DFT results

Task: estimate the HSE06 result for an N dangling bond (backed by two Si and one Al) with added H near the interface of Si3N4 on the polar faces of Al0.25Ga0.75N (1.1 Å into the amorphous Si3N4 from interface 1, the metal face, (0001), of Al0.25Ga0.75N against Si3N4) (remark: one site in one model; shallow levels aren't counted; a lower structure may be missing).
Answer: stable charge across the gap of Al0.25Ga0.75N 0.00 e